Calculated properties

Si(111) with a monolayer of H (one on each outermost Si atom), etch step (*Si)3Si• + HBr(g) → (*Si)3SiBr + H(g) (the dangling bond taking Br from HBr), periodic slab with a lateral area of 1.15 nm²; transition-state theory on HSE06-D3(BJ)//r2SCAN+rVV10 with a ωB97M-V cluster correction (remark: r2SCAN+rVV10 missed its lab check on barriers; semilocal DFT tends to lower or remove radicals' barriers); log base 10 of the number of barrier crossings per second per open site from the gas at 25 °C and 1 Torr -2.3; log base 10 of the number of barrier crossings per second per open site from the gas at 250 °C and 1 Torr 0.4; log base 10 of the number of barrier crossings per second per open site from the gas at 600 °C and 1 Torr 2.1; log10 k (k in s⁻¹, reaction from the adsorbed state, 25 °C) 4.8; log10 k (k in s⁻¹, reaction from the adsorbed state, 250 °C) 8.7
amorphous HfO2 with 6.7 OH per nm², (cyclopentadienyl)tris(dimethylamido)hafnium adsorbed on a full inhibitor layer of HCOOH (bound by HCOOH + OH* → CHO2* + H2O; 6.7 per nm²), 1.19 nm² cell; transition-state theory on HSE06-D3(BJ)//r2SCAN+rVV10 (remark: not checked against measurements; one patch of a glass that a learned potential made; with estimated vibrations); E$_a$(molecular desorption, 250 °C) in the Arrhenius rate law 1.03 eV; common logarithm of k$_{des}$ in s⁻¹ for the molecularly adsorbed species leaving intact at 150 °C 6.8; common logarithm of k$_{des}$ in s⁻¹ for the molecularly adsorbed species leaving intact at 250 °C 9.2; common logarithm of k$_{des}$ in s⁻¹ for the molecularly adsorbed species leaving intact at 350 °C 10.8